Calculated properties

| compound | case | functional | remark | barrier to diffuse 10 Å from its lowest-energy site [eV] |
|---|---|---|---|---|
| an extra Ru atom in amorphous As2Se3 | charge 0, mean over cells | HSE06 on r²SCAN geometries | not checked against measurements; a learned potential made the glass; the guest binds to a flaw of the glass in some cells; a lower path may be missing | 2.74 |
| added Fe atom in a-SiN:H (H content 20 at.%) | charge 0, mean over cells | r²SCAN+rVV10 on r²SCAN geometries | not checked against measurements; the glass is a bond-switching model; the glass settles at the lowest site, which raises the barrier; a lower path may be missing; the guest binds to a flaw of the glass in some cells | 2.67 |
| excess La atom in non-crystalline SrTiO<sub>3</sub> | charge +3, mean over cells | PBEsol on r²SCAN geometries | not checked against measurements; a learned potential made the glass; a lower path may be missing | 3.99 |
| an extra Cu atom in organosilicate glass (SiCOH) with two methyl groups to three Si | charge 0, mean over cells | r²SCAN+rVV10 on r²SCAN geometries | not checked against measurements; the glass is a bond-switching model; charge or spin leaves the guest in some cells; a lower path may be missing | 1.03 |
| an extra Mo atom in amorphous GeSe2 | charge 0, mean over cells | r2SCAN | not checked against measurements; a learned potential made the glass; an electronic state is unsure; the guest binds to a flaw of the glass in some cells; a lower path may be missing | 2.49 |
| excess Zn atom in non-crystalline SrTiO<sub>3</sub> | charge +2, mean over cells | PBEsol on r²SCAN geometries | not checked against measurements; a learned potential made the glass | 1.77 |
| extra Ag atom in organosilicate glass (SiCOH) with one methyl group to each Si | charge 0, mean over cells | PBEsol on r²SCAN geometries | not checked against measurements; the glass is a bond-switching model | 0.34 |
| excess Ag atom in non-crystalline La<sub>2</sub>Si<sub>2</sub>O<sub>7</sub> | charge 0, mean over cells | r²SCAN+rVV10 on r²SCAN geometries | not checked against measurements; a learned potential made the glass | 1.81 |
| excess Rh atom in non-crystalline Ga<sub>2</sub>O<sub>3</sub> | charge +2, mean over cells | DD-PBE0 on r²SCAN geometries | not checked against measurements; a learned potential made the glass; may be too low, as a lower state was found | 3.41 |
| excess Mo atom in non-crystalline TeO<sub>2</sub> | charge +3, mean over cells | PBEsol on r²SCAN geometries | not checked against measurements; a learned potential made the glass; a lower path may be missing; a saddle is unconfirmed | 3.66 |
| extra Co atom in phosphosilicate glass with one P to eight Si | charge 0, mean over cells | HSE06 on r²SCAN geometries | not checked against measurements; the glass is a bond-switching model; a lower path may be missing | 2.55 |
| excess Y atom in non-crystalline TiO<sub>2</sub> | charge +3, mean over cells | DD-PBE0 on r²SCAN geometries | not checked against measurements; a learned potential made the glass; a lower path may be missing | 3.28 |
| excess Pt atom in non-crystalline HfO<sub>2</sub> | charge 0, mean over cells | HSE06 on r²SCAN geometries | not checked against measurements; a learned potential made the glass; a lower path may be missing | 3.14 |
| excess Ag atom in non-crystalline InGaZnO<sub>4</sub> | charge +2, mean over cells | DD-PBE0 on r²SCAN geometries | not checked against measurements; a learned potential made the glass | 2.60 |
| excess Rh atom in non-crystalline Zr<sub>2</sub>Al<sub>2</sub>O<sub>7</sub> | charge 0, mean over cells | HSE06 on r²SCAN geometries | not checked against measurements; a learned potential made the glass | 1.63 |
| single Ag interstitial in borosilicate glass containing four B per 15 Si atoms | charge +1, mean over cells | r²SCAN+rVV10 on r²SCAN geometries | not checked against measurements; the glass is a bond-switching model | 0.44 |
| excess Zn atom in non-crystalline Y<sub>2</sub>O<sub>3</sub> | charge +2, mean over cells | HSE06 on r²SCAN geometries | not checked against measurements; a learned potential made the glass; a lower path may be missing; the glass settles at the lowest site, which raises the barrier | 3.49 |